When Bi2MoO5Cl2 (C2/m, #12) is calculated with r²SCAN+D4, the V/N is 17.0 Å3/atom.

We ran r2SCAN on TiV2Tc2Ru (Cmmm, #65) and found that its V/N is 13.9 Å3/atom.